| compound | system | functional | remark | result |
|---|---|---|---|---|
| an adlayer of CH3O on Ir(111) | 1.03 nm² cell | r2SCAN+rVV10//rev-vdW-DF2 | a forced packing, past saturation | mean energy of formation per adspecies at a surface density of 11.6 nm⁻², relative to CH4(g), H2O(g) and H2(g) 1.80 eV |
| C2H5* on Ru(0001) | A = 1.02 nm² | optB88-vdW//rev-vdW-DF2 | at best metastable in rev-vdW-DF2; a forced packing, past saturation | adsorbate formation energy averaged over the layer, 9.8 nm⁻², with chemical potentials set by CH4(g) and H2(g) 1.89 eV; adsorbate formation energy averaged over the layer, 10.8 nm⁻², with chemical potentials set by CH4(g) and H2(g) 2.33 eV |
| CH3O* on Mo(110) | A = 1.12 nm² | rev-vdW-DF2 | - | mean energy of formation per adspecies at a surface density of 0.9 nm⁻², relative to CH4(g), H2O(g) and H2(g) -0.54 eV; mean energy of formation per adspecies at a surface density of 3.6 nm⁻², relative to CH4(g), H2O(g) and H2(g) -0.53 eV; mean energy of formation per adspecies at a surface density of 5.3 nm⁻², relative to CH4(g), H2O(g) and H2(g) -0.45 eV; mean energy of formation per adspecies at a surface density of 7.1 nm⁻², relative to CH4(g), H2O(g) and H2(g) -0.28 eV; mean energy of formation per adspecies at a surface density of 8.9 nm⁻², relative to CH4(g), H2O(g) and H2(g) -0.13 eV; mean energy of formation per adspecies at a surface density of 10.7 nm⁻², relative to CH4(g), H2O(g) and H2(g) 0.11 eV |
| adlayer of MoCp on Si-terminated tetragonal MoSi2(112) | A = 1.24 nm² | r2SCAN+rVV10//rev-vdW-DF2 | not checked against measurements; a forced packing, past saturation | adsorbate formation energy averaged over the layer, 4.8 nm⁻², with chemical potentials set by Mo(s), CH4(g) and H2(g) 5.21 eV |
| an adlayer of TiCp on Si-terminated C54-TiSi2(111) | 1.36 nm² cell | r2SCAN+rVV10//rev-vdW-DF2 | not checked against measurements | adsorbate formation energy averaged over the layer, 4.4 nm⁻², with chemical potentials set by Ti(s), CH4(g) and H2(g) 4.68 eV |